Calculated properties

hcp Mg (P6$_3$/mmc)
functional: r²SCAN
density of states N(E) averaged over approximately E$_F$ ± 0.2 eV: 0.334 states/eV per atom

PdSi (P6$_3$/mmc)
functional: PW91
density of states N(E) averaged over approximately E$_F$ ± 0.2 eV: 0.354 states/eV per atom
mean Fermi speed: 8.947 10⁵ m/s
shear modulus (VRH average): 26.14 GPa
VRH-averaged elastic modulus E: 73.82 GPa
ΔE relative to P213: -5.47 meV per atom
ν$_H$: 0.412

ordered Ga$_{0.5}$Al$_{0.5}$Ru (Fm-3m), fixed GaNi$_2$Al cell
functional: LDA
density of states N(E) averaged over approximately E$_F$ ± 0.2 eV: 0.656 states/eV per atom
mean Fermi speed: 5.960 10⁵ m/s

PtNiSi (F-43m), at 5 GPa
functional: PBE
density of states N(E) averaged over approximately E$_F$ ± 0.2 eV: 0.613 states/eV per atom
mean Fermi speed: 6.620 10⁵ m/s

RhCu (Cmmm), under 6 GPa pressure
functional: PBE
density of states N(E) averaged over approximately E$_F$ ± 0.2 eV: 1.257 states/eV per atom
mean Fermi speed: 3.477 10⁵ m/s

BiSc$_2$InN$_4$ (P4/mmm), +2% isotropic strain within the (001) plane
functional: optB86b-vdW
density of states N(E) averaged over approximately E$_F$ ± 0.2 eV: 0.138 states/eV per atom

RuCu2Al6 (I4/mmm)
functional: r²SCAN
density of states N(E) averaged over approximately E$_F$ ± 0.2 eV: 0.409 states/eV per atom

CoPd2Ni (P4/mmm), -1.5% biaxial strain in the (110) plane
functional: LDA
density of states N(E) averaged over approximately E$_F$ ± 0.2 eV: 1.554 states/eV per atom
spin polarisation near the Fermi level: -78.59 %
maximum local spin moment: 1.911 μB

AgCuAl$_2$ (R3m)
functional: PBE
density of states N(E) averaged over approximately E$_F$ ± 0.2 eV: 0.284 states/eV per atom
mean Fermi speed: 9.205 10⁵ m/s
direction-averaged ω$_p$: 7.461 eV
intraband plasma energy for polarisation parallel to the basal plane: 7.572 eV
c-axis Drude plasma frequency: 7.236 eV
ρ × λ (directional average): 9.389 10⁻¹⁶ Ω m²

NbTiN$_2$ (P3m1)
functional: PBE
density of states N(E) averaged over approximately E$_F$ ± 0.2 eV: 0.714 states/eV per atom
mean Fermi speed: 2.785 10⁵ m/s

NbWCN (Pmm2), (010) in-plane biaxial strain of -4.5%, no out-of-plane cell relaxation
functional: r²SCAN
density of states N(E) averaged over approximately E$_F$ ± 0.2 eV: 0.100 states/eV per atom
energy relative to the unstrained structure: 139.7 meV per atom
half-trace of the in-plane stress tensor (compression negative): -51.21 GPa

BaHfPCl (R3m)
functional: PBEsol
density of states N(E) averaged over approximately E$_F$ ± 0.2 eV: 0.342 states/eV per atom
mean Fermi speed: 3.131 10⁵ m/s